Calculated properties

## ScPtGa (space group Pnma), at the r2SCAN equilibrium geometry, lattice constants ordered b < a < c
PBEsol results
G/A (ballistic) across (001): 0.387 ×10¹⁵ S/m²
G/A (ballistic) across (100): 0.658 ×10¹⁵ S/m²
G/A (ballistic) across (010): 0.545 ×10¹⁵ S/m²
G/A (ballistic) across (110): 0.623 ×10¹⁵ S/m²
G/A (ballistic) across (101): 0.600 ×10¹⁵ S/m²
G/A (ballistic) across (011): 0.518 ×10¹⁵ S/m²

## LuNi4P2 (space group P4_2/mnm), crystal structure from r2SCAN
r2SCAN + SOC results
G/A (ballistic) across (001): 0.516 ×10¹⁵ S/m²
G/A (ballistic) across (100): 0.370 ×10¹⁵ S/m²
G/A (ballistic) across (110): 0.388 ×10¹⁵ S/m²
G/A (ballistic) across (101): 0.497 ×10¹⁵ S/m²
G/A (ballistic) across (111): 0.480 ×10¹⁵ S/m²

## B2 ScPt, crystal structure from r2SCAN
LAK results
remark: the lattice has imaginary phonons at 295 K in one or more functionals
G/A (ballistic) across (001): 0.857 ×10¹⁵ S/m²
G/A (ballistic) across (110): 1.01 ×10¹⁵ S/m²
G/A (ballistic) across (111): 1.10 ×10¹⁵ S/m²

## Zr5Sb3S (space group P6_3/mcm), crystal structure from r2SCAN
PBEsol results
G/A (ballistic) across (0001): 0.408 ×10¹⁵ S/m²
G/A (ballistic) across (10-10): 0.254 ×10¹⁵ S/m²
G/A (ballistic) across (11-20): 0.260 ×10¹⁵ S/m²
G/A (ballistic) across (10-11): 0.366 ×10¹⁵ S/m²

## YNi4As2 (space group P4_2/mnm), crystal structure from r2SCAN
HSE06 results
G/A (ballistic) across (001): 0.433 ×10¹⁵ S/m²
G/A (ballistic) across (100): 0.473 ×10¹⁵ S/m²
G/A (ballistic) across (110): 0.481 ×10¹⁵ S/m²
G/A (ballistic) across (101): 0.454 ×10¹⁵ S/m²
G/A (ballistic) across (111): 0.457 ×10¹⁵ S/m²

## Y2MgCu2 (space group P4/mbm), crystal structure from r2SCAN
LAK results
G/A (ballistic) across (001): 0.638 ×10¹⁵ S/m²
G/A (ballistic) across (100): 0.599 ×10¹⁵ S/m²
G/A (ballistic) across (110): 0.591 ×10¹⁵ S/m²
G/A (ballistic) across (101): 0.685 ×10¹⁵ S/m²
G/A (ballistic) across (111): 0.688 ×10¹⁵ S/m²

## TiPdSi (space group Pnma), r2SCAN structure, axes b < a < c
r2SCAN results
G/A (ballistic) across (001): 0.0699 ×10¹⁵ S/m²
G/A (ballistic) across (100): 0.0636 ×10¹⁵ S/m²
G/A (ballistic) across (010): 0.0775 ×10¹⁵ S/m²
G/A (ballistic) across (110): 0.0761 ×10¹⁵ S/m²
G/A (ballistic) across (101): 0.0639 ×10¹⁵ S/m²
G/A (ballistic) across (011): 0.0761 ×10¹⁵ S/m²

## CsCl-type MgRh (space group Pm-3m)
TASK results
remark: not checked against measurements
G/A (ballistic) across (001): 0.951 ×10¹⁵ S/m²
G/A (ballistic) across (110): 0.969 ×10¹⁵ S/m²
G/A (ballistic) across (111): 1.01 ×10¹⁵ S/m²
ballistic conductance per area, mean over all planes: 0.972 ×10¹⁵ S/m²

## Pd3Pb2Te2 (space group Pmmn), r2SCAN cell and atomic positions, with b > c > a
r2SCAN results
G/A (ballistic) across (111): 0.219 ×10¹⁵ S/m²

## BaPtSi3 (space group I4mm), r2SCAN structure
r2SCAN results
G/A (ballistic) across (001): 0.343 ×10¹⁵ S/m²
G/A (ballistic) across (100): 0.486 ×10¹⁵ S/m²
G/A (ballistic) across (110): 0.483 ×10¹⁵ S/m²
G/A (ballistic) across (101): 0.474 ×10¹⁵ S/m²
G/A (ballistic) across (111): 0.475 ×10¹⁵ S/m²

## Zr2PdSb3 (space group P-4m2), crystal structure from r2SCAN
HSE06 results
G/A (ballistic) across (001): 0.146 ×10¹⁵ S/m²
G/A (ballistic) across (100): 0.471 ×10¹⁵ S/m²
G/A (ballistic) across (110): 0.412 ×10¹⁵ S/m²
G/A (ballistic) across (101): 0.435 ×10¹⁵ S/m²
G/A (ballistic) across (111): 0.396 ×10¹⁵ S/m²

## Y2Ir3Si5 (space group Ibam), r2SCAN structure, axes c < a < b
LAK results
G/A (ballistic) across (111): 0.274 ×10¹⁵ S/m²

## YNi4Si (space group Cmmm), with the a axis shorter than b
r2SCAN results
remark: not checked against measurements
G/A (ballistic) across (111): 0.660 ×10¹⁵ S/m²
ballistic conductance per area, mean over all planes: 0.670 ×10¹⁵ S/m²

## CuS2 (space group Pnnm), r2SCAN-optimized geometry with lattice parameters c < a < b
r2SCAN results
G/A (ballistic) across (001): 0.584 ×10¹⁵ S/m²
G/A (ballistic) across (100): 0.711 ×10¹⁵ S/m²
G/A (ballistic) across (010): 0.492 ×10¹⁵ S/m²
G/A (ballistic) across (110): 0.664 ×10¹⁵ S/m²
G/A (ballistic) across (101): 0.614 ×10¹⁵ S/m²
G/A (ballistic) across (011): 0.583 ×10¹⁵ S/m²

## La5Ru3Al2 (space group I2_13), crystal structure from r2SCAN
r2SCAN results
G/A (ballistic) across (001): 0.242 ×10¹⁵ S/m²
G/A (ballistic) across (110): 0.241 ×10¹⁵ S/m²
G/A (ballistic) across (111): 0.242 ×10¹⁵ S/m²

## Li2AuGa (space group F-43m), r2SCAN structure
r2SCAN results
G/A (ballistic) across (001): 0.849 ×10¹⁵ S/m²
G/A (ballistic) across (110): 0.825 ×10¹⁵ S/m²
G/A (ballistic) across (111): 0.839 ×10¹⁵ S/m²

## C49-TiSi2
TASK results
remark: not checked against measurements
G/A (ballistic) across (111): 0.375 ×10¹⁵ S/m²
ballistic conductance per area, mean over all planes: 0.328 ×10¹⁵ S/m²

## alpha-ThSi2-type LaSi2, crystal structure from r2SCAN
LAK results
G/A (ballistic) across (001): 0.480 ×10¹⁵ S/m²
G/A (ballistic) across (100): 0.522 ×10¹⁵ S/m²
G/A (ballistic) across (110): 0.528 ×10¹⁵ S/m²
G/A (ballistic) across (101): 0.511 ×10¹⁵ S/m²
G/A (ballistic) across (111): 0.527 ×10¹⁵ S/m²

## L12 LuGa3, crystal structure from r2SCAN
HSE06 results
G/A (ballistic) across (001): 0.822 ×10¹⁵ S/m²
G/A (ballistic) across (110): 0.823 ×10¹⁵ S/m²
G/A (ballistic) across (111): 0.808 ×10¹⁵ S/m²

## LaZn2 (space group Imma), r2SCAN cell and atomic positions, with b > c > a
r2SCAN + SOC results
G/A (ballistic) across (001): 0.468 ×10¹⁵ S/m²
G/A (ballistic) across (100): 0.509 ×10¹⁵ S/m²
G/A (ballistic) across (010): 0.520 ×10¹⁵ S/m²
G/A (ballistic) across (110): 0.540 ×10¹⁵ S/m²
G/A (ballistic) across (101): 0.501 ×10¹⁵ S/m²
G/A (ballistic) across (011): 0.506 ×10¹⁵ S/m²

## MoZn7 (space group Fm-3m), crystal structure from r2SCAN
r2SCAN + SOC results
G/A (ballistic) across (001): 0.474 ×10¹⁵ S/m²
G/A (ballistic) across (110): 0.450 ×10¹⁵ S/m²
G/A (ballistic) across (111): 0.442 ×10¹⁵ S/m²

## YCo2Si2 (space group I4/mmm), crystal structure from r2SCAN
r2SCAN results
G/A (ballistic) across (001): 0.594 ×10¹⁵ S/m²
G/A (ballistic) across (100): 0.437 ×10¹⁵ S/m²
G/A (ballistic) across (110): 0.426 ×10¹⁵ S/m²
G/A (ballistic) across (101): 0.470 ×10¹⁵ S/m²
G/A (ballistic) across (111): 0.451 ×10¹⁵ S/m²

## Y4Rh9Si5 (space group R-3m), crystal structure from r2SCAN
LAK results
G/A (ballistic) across (0001): 0.496 ×10¹⁵ S/m²
G/A (ballistic) across (10-10): 0.273 ×10¹⁵ S/m²
G/A (ballistic) across (11-20): 0.273 ×10¹⁵ S/m²
G/A (ballistic) across (10-11): 0.278 ×10¹⁵ S/m²

## AuCu3-type LaSn3
LAK results
remark: not checked against measurements; the lattice has imaginary phonons at 295 K in one or more functionals
G/A (ballistic) across (001): 0.809 ×10¹⁵ S/m²
G/A (ballistic) across (110): 0.786 ×10¹⁵ S/m²
G/A (ballistic) across (111): 0.781 ×10¹⁵ S/m²
ballistic conductance per area, mean over all planes: 0.798 ×10¹⁵ S/m²